cubic Y3In5O12 [Ia-3d] / r²SCANh / calculated least direct gap: 3.34 eV / density: 6.29 g/cm³ / energy above competing phases: 105 meV/atom
benitoite-type BaSi4O9 / DFT-HSE06 / calculated least direct gap: 6.40 eV / calculated band gap with spin-orbit coupling: 6.19 eV
monoclinic GaCrO3 [C2/m] / DFT-HSE06 / calculated least direct gap: 4.55 eV
orthorhombic In2Ga3As3S3 [Pmm2] / DFT-HSE06 / calculated least direct gap: 1.63 eV / density: 4.55 g/cm³ / energy above competing phases: 27 meV/atom
cubic lead disulfide (PbS2) [Fd-3m] / DFT-HSE06 / calculated least direct gap: 1.10 eV
BaTa2O6 [Cmcm] / DFT-HSE06 / calculated least direct gap: 4.70 eV / calculated band gap with spin-orbit coupling: 4.60 eV; vs lab value: BaTa2O6 (orthorhombic): band gap = 4.1 eV; BaTa2O6 (tetragonal, P4/mbm): band gap = 3.8 eV
cadmium(II) telluride (CdTe) / DFT-HSE06 / calculated least direct gap: 1.49 eV / density: 5.61 g/cm³ / energy above competing phases: -357 meV/atom; vs lab value: band gap = 1.5 eV (sphalerite, at Γ), density = 5.84 g/cm³
tetragonal Ga2SiS [I-42d] / DFT-HSE06 / calculated least direct gap: 2.18 eV / calculated band gap with spin-orbit coupling: 2.07 eV / density: 3.82 g/cm³ / energy above competing phases: 60 meV/atom